SiO₂ on (001) silicon (model 3), Si atom (bonded to 3 Si at 2.30 to 2.42 Å; 2.5 Å from the defect's centre; 2.3 Å into the Si from the interface) at a Si vacancy with added 2 H (charge -1; spin moment 1 μB; 3.4 Å into the Si from the interface) in a stack
functional: r²SCAN ΔSCF on HSE06 geometries
remark: atoms' shifts narrowly missed their lab check; one small model of the interface; the mean of any spin-split line; the frozen core made Si's shifts 12% too large in test molecules
core-level Si 2p binding-energy shift (relative to the same atom without the defect): -1.02 eV